DFT results

Task: estimate the PBEsol+D3(BJ) result for monoclinic S1 Se3 Si2 (space group C2, #5).
Answer: energy relative to the composition-weighted average of SiS2 and SiSe2 in their I-42d forms 4.506 meV per atom